Computed values

r2SCAN+rVV10 gives a surface F atom (bonded to Al; 0.4 Å above the adsorbate-free surface's top heavy atom) beside intact adsorbed ClF3 on amorphous Al<sub>2</sub>O<sub>3</sub> with a surface fluorine density of 7.2 nm⁻² (adsorbed at a surface density of 0.90 × 10¹⁴ per cm²) (remark: one small patch, and a learned potential made the glass; the surface is metastable, as it has a lower form; partly dissociated, with a bond stretched by over 18%; a bond of the surface opens) a bond length F-Al of 1.72 Å.